Ge (P43212), (100) surface, 5.9 Å film, hydrogen-capped by PBEsol -> ionisation energy 5.11 eV
Hf2CN4(11-20) surface (P-3m1), 3.5 Å thick layer by HSE06 -> ionisation energy 5.42 eV